Calculated properties

orthorhombic LaOS(110) with a fcc Rh(111) overlayer
functional: r2SCAN+rVV10
shortest distance across: 2.24 Å
interface dipole: 1.50 eV

Cmcm ZrSi2(010) on F-43m ZnSe(100), fit 2
functional: r2SCAN+rVV10
shortest distance across: 2.57 Å
interface dipole: -0.865 eV

monoclinic AlNbO₄(20-1) with a rhombohedral As(0001) overlayer
functional: r2SCAN+rVV10
shortest distance across: 2.71 Å
interface dipole: -0.276 eV

hexagonal MoS₂(0001) with a bcc Cr(111) overlayer
functional: r2SCAN+rVV10
shortest distance across: 2.23 Å
interface dipole: -1.23 eV